Computed values

BaMgBi2 (P4/nmm), (100) surface, 7.0 Å film
functional: HSE
work function: 3.87 eV

(010)-oriented LiCdInSe<sub>3</sub> surface (Cm), t<sub>film</sub> = 10.5 Å
functional: r²SCAN
ionization potential: 6.11 eV

Sc4Co2Cu (R-3m), (0001) surface, 14.1 Å film
functional: SG4
density of states within about 0.2 eV of the Fermi level: 0.802 states/eV per atom

InGa4P2Sb3 (R3m)
functional: r²SCAN
volume: 26.4 Å³ per atom

BaCuSn (C2/m)
functional: GGA-PBEsol
lowest optical phonon at the zone centre (negative if imaginary): 36.86 cm⁻¹

calcium diiodide, I-site Br (Br<sub>I</sub>) in a sheet, 1 out of 24
functional: r2SCAN+rVV10
ionization potential: 7.11 eV

FrZnBi, slab cut parallel to the (11-20) plane, roughly 9 Å in thickness, outermost Bi sites occupied by P
functional: HSE
theoretical band gap: 1.44 eV

(11-20)-oriented FeCo<sub>3</sub> surface (R-3m), t<sub>film</sub> = 3.7 Å
functional: HSE
remark: doubtful
work function: 4.13 eV